Calculated properties

Within r²SCAN+rVV10, monoclinic YIn7Se20 [Cm, No. 8] is found to have an average volume per atom of 28 Å^3/atom.